First-principles data

Compound & Symmetry & System & Method & Remark & Result \\
\hline
Ni2Zn2Ge & P-3m1 & (10-10) surface, 6.8 Å film & PBEsol+DMFT & - & calculated bandgap energy 0.00 eV \\
(10-10)-oriented Ca3Ag3AsSb2 surface & P-62m, hexagonal & 19.0 Å film & LDA & doubtful: it includes the strain energy of another functional's geometry & surface energy 0.96 J/m² \\
Ti4Ir2Co4NiPtAl4 & I-42m & - & N12 & - & ΔEf -0.76 eV/atom \\
PbSn4S5 & I4 & - & r²SCAN+SOC & doubtful: the gap is so narrow that the bands may be inverted & harmonic average of the effective mass of holes over crystal directions 0.116 m_0 \\
yttrium scandium sulfide YSc5S6 & C2/m, monoclinic & (010) facet, 5.5 Å film & GGA-PBEsol & - & density of states within about 0.2 eV of the Fermi energy 0.539 states/eV per atom \\
(100)-oriented LaNi2SbN surface & Cmcm, orthorhombic & 5.6 Å film & MGGAC & - & calculated bandgap energy 0.00 eV \\
zirconium platinum silicide ZrPtSi2 & Cmcm, orthorhombic & (001) facet, 5.9 Å film & HSE & doubtful: it includes the strain energy of another functional's geometry & surface energy 1.71 J/m² \\
Co-Ni-Zn compound CoNi2Zn & P4/mmm, tetragonal & (110) facet, 5.3 Å film & PET-OMat-S (machine-learned potential) & - & surface energy 2.03 J/m² \\
Cs-Na-Bi compound CsNa2Bi & Fm-3m, cubic & - & SevenNet-l3i5 (machine-learned potential) & - & ΔEf -0.33 eV/atom \\
Ti-Ag compound TiAg4 & C2/m, monoclinic & W dopant on a Ti site (WTi), 1 in 6 & HSE & - & density of states within about 0.4 eV of the Fermi energy 0.556 states/eV per atom \\
calcium manganese germanide CaMn4Ge6 & I-42m, tetragonal & - & GGA-PBEsol & - & ΔEf -0.19 eV/atom \\
Hf3Nb2C3N2 & - & (110)-oriented film, about 9 Å thick (on the ordered crystal's own axes), with Ge for the outermost C & HSE & - & calculated bandgap energy 0.00 eV \\
Mn-Pd-Ga compound MnPdGa2 & P4/mmm, tetragonal & (110) facet, 7.9 Å film & HSE12s & - & net magnetic moment μ 0.99 μB per atom \\
Sc-Pt-Ga compound Sc5Pt4Ga & P4/mmm, tetragonal & (110) facet, 4.6 Å film & r²SCAN & - & average nearest-neighbor distance 2.670 angstrom; film thickness measured between the outermost atomic centers 2.820 angstrom; minimum nearest-neighbour distance 2.641 angstrom \\
gold antimonide Au8Sb & - & (110)-oriented film, about 13 Å thick, with Ag for the outermost Au & GGA-PBEsol & - & work function 4.43 eV \\
hafnium nickel silicide Hf4NiSi & P4/mcc, tetragonal & (101) facet, 4.0 Å film & HSE & - & density of states within about 0.2 eV of the Fermi energy 0.608 states/eV per atom \\